Simulation summary

r2SCAN predicts that SnCoHf$_2$ in P2$_1$/m has a minimum atomic pair distance r$_{min}$ of 2.549 Å. r2SCAN+rVV10 gives Co$_3$ZrSc$_2$ in P4/mmm a density of electronic states g(E) within roughly 0.4 eV on either side of the Fermi level of 0.414 states/eV per atom, a near-E$_F$ spin polarization of 34.51 % and a highest spin magnetic moment among all atomic sites of 1.204 Bohr magnetons.